Calculated properties

Task: estimate the r²SCAN result for MoFeCo$_{2}$P$_{2}$ [P$\bar{6}$2m, No. 189] (+3% [0001] uniaxial strain) (remark: doubtful).
Answer: mean atomic volume 11.6 A^3/atom